Q: What does DFT (PBEsol) give for SrTiO3 (space group R3m) (remark: doubtful)?
A: The wavenumber of the lowest-lying optical phonon at the Brillouin zone centre (negative if imaginary) is 67.84 cm⁻¹.

Task: estimate the SevenNet-l3i5 (machine-learned potential) result for GeHfO6Si (space group P2).
Answer: wavenumber of the lowest-lying optical phonon at the Brillouin zone centre (negative if imaginary) -80.82 cm⁻¹

Task: estimate the PBE+D3(BJ) result for ordered Ge0.5Si0.5C (space group P-6m2) (ε_biax = +1.5% in the (0001) plane, all other strains zero).
Answer: wavenumber of the lowest-lying optical phonon at the Brillouin zone centre (negative if imaginary) 41.82 cm⁻¹ and average high-frequency dielectric constant 9.614

Q: What does SevenNet-l3i5 (machine-learned potential) give for Li2TaNbO6 (space group P4/m)?
A: The wavenumber of the lowest-lying optical phonon at the Brillouin zone centre (negative if imaginary) is -207.6 cm⁻¹.

Q: What does DFT (PBE) give for a freestanding sheet of SSeW (biaxial strain ε∥ = -1.2%)?
A: The wavenumber of the lowest-lying optical phonon at the Brillouin zone centre (negative if imaginary) is 199.4 cm⁻¹.

Q: What does DFT (PBEsol) give for CGaW3 (space group Pm-3m)?
A: The wavenumber of the lowest-lying optical phonon at the Brillouin zone centre (negative if imaginary) is 65.56 cm⁻¹.

Task: estimate the MACE-MPA-0+D3(BJ) (machine-learned potential) result for AsB2Sb (space group P-4m2) (under biaxial strain of -1% in the (001) plane).
Answer: wavenumber of the lowest-lying optical phonon at the Brillouin zone centre (negative if imaginary) 129.3 cm⁻¹

Task: estimate the r2SCAN meta-GGA result for Mo3N4Ta3 (space group P4mm) (under uniaxial strain of -0.5% in the [110] direction).
Answer: wavenumber of the lowest-lying optical phonon at the Brillouin zone centre (negative if imaginary) 74.24 cm⁻¹

Task: estimate the PBE+D3(BJ) result for Al2SeS (space group P-6m2).
Answer: wavenumber of the lowest-lying optical phonon at the Brillouin zone centre (negative if imaginary) 24.62 cm⁻¹ and average high-frequency dielectric constant 6.416

Task: estimate the GFN1-xTB (tight binding) result for alpha-Sn (space group Fd-3m) (+1.6% uniaxial strain along [001], other dimensions held).
Answer: wavenumber of the lowest-lying optical phonon at the Brillouin zone centre (negative if imaginary) 209.8 cm⁻¹

Task: estimate the PBE+D3(BJ) result for HfZrBr8 (space group P2).
Answer: wavenumber of the lowest-lying optical phonon at the Brillouin zone centre (negative if imaginary) 29.59 cm⁻¹

Q: What does DFT (PBEsol) give for GaInLu2O6 (space group R3)?
A: The wavenumber of the lowest-lying optical phonon at the Brillouin zone centre (negative if imaginary) is 120.6 cm⁻¹, the average high-frequency dielectric constant is 4.563, the directionally averaged long-wavelength refractive index is 2.136 and the ne − no is -0.070.